Crystal  Space group  Case  Method  Remark  Result
Al-O bond-breaking step in wet etching of Al₂O₃ (modeled by the Al(OH)₂(H₂O)-OAl(OH)₂(H₂O) cluster) by liquid water  -  hydrolysis in pure H₂O, 3 explicit waters in addition to the reactants  ωB97M-V/SMD//B3LYP-D4  this method missed its lab check; the metal has fewer neighbors than in many solids, so may react far more easily than its film; the metal may hold too few waters; ωB97M-V's barriers on metals are below measured ones; forms with a further bridge, which can be much lower, were left out  contribution of the gas-phase electronic energy to Δ‡G at T = 25 °C 49.7 kJ/mol; continuum solvation contribution to the Gibbs energy of activation at 25 °C -3.4 kJ/mol; zero-point energy contribution to the Gibbs free energy of activation at 25 °C -9.2 kJ/mol; thermal correction to ΔH‡ at 25 °C (ZPE not included) -0.9 kJ/mol; entropic barrier −TΔS‡ at 25 °C 0.5 kJ/mol
gas-phase dissociative ionization e⁻ + Al(acac) → Al⁺ + acac + 2 e⁻  -  acac: acetylacetonato  r2SCAN-D4//ωB97X-D3(BJ)  not checked against measurements  thermochemical onset at 0 K 11.23 eV
gas-phase reaction SiH3(NsBu2) + NH3 → SiH2(NH2)(NsBu2) + H2  -  -  r2SCAN-D4//PBE0-D3(BJ)  not checked against measurements; the barrier from the reactants' complex may be much higher  enthalpy of activation, ΔH‡, at T = 298 K for a single step, with separated reactants as the zero of enthalpy 135.8 kJ/mol
Si(100)-(2×1), with one H on each dimer atom  -  N atom (in C6H18N3Zr; bonded to 2 C and Zr; one of 3 alike) of the adsorbed product of the step Si-H* + Zr(NMe2)4 → Si-Zr(NMe2)3* + HNMe2, coverage 0.85 per nm²  r2SCAN ΔSCF on r2SCAN+rVV10 geometries  not checked against measurements; the product may have lower forms  binding-energy shift of the N 1s photoelectron peak relative to the N site bonded to 2 C and Zr in the gas-phase TDMAZ precursor 0.10 eV; N 1s initial-state CLS (vs. N bonded to 2 C and Zr in gas-phase TDMAZr) 1.37 eV; final-state (screening) part of the N 1s shift (relative to N bonded to 2 C and Zr in gaseous Zr(NMe2)4) -1.27 eV
a-In₂O₃:H_i  -  in charge state -1, bonded as H–O(In)3 with O–In distances 2.20, 2.21, 2.36 Å, next O 1.69 Å from H  DFT (r2SCAN)  a learned potential made the glass; this method's wavenumbers just missed their lab check  harmonic O-H stretching frequency 3232 cm-1; length of the O–H bond 0.989 Å; net charge on H by Bader partitioning 0.58 e
NbN  P-6m2  Co migration by the vacancy mechanism, on N's site, paired with a vacancy of N  optB86b-vdW on r2SCAN geometries  not checked against measurements; a lower path may be missing; activation energies built on it missed their lab check  migration barrier within the (001) plane 2.93 eV; highest saddle-point energy for solute jumps, relative to the most stable solute–vacancy pair 0.40 eV
gaseous MoH2F  -  name: fluorodihydridomolybdenum  r2SCAN-D4//ωB97X-D3(BJ)  not checked against measurements  IP_vert 9.09 eV; adiabatic ionization energy (rearranged cation) 8.43 eV; E(neutral) − E(anion) with both at the neutral equilibrium geometry 0.70 eV; EA_ad 1.37 eV; vertical detachment energy (VDE) of the anion 2.16 eV
Si–N bond cleavage by H2O in the hydrogen-rich nitride or polysilazane cluster model SiH(NH₂)₂-NHSiH₃ in aqueous solution  -  microsolvated by 3 additional waters, in pure water, associative channel  DLPNO-CCSD(T)/CBS//B3LYP-D4 plus ωB97M-V/SMD solvation  this method missed its lab check; the change with temperature is unreliable; ωB97M-V's Si-N barriers are far below those from measured etch rates  log10 of the Eyring rate constant per bond (s⁻¹) in pure water at 80 °C -0.7; log10 of the Eyring rate constant per bond (s⁻¹) in pure water at 160 °C 0.3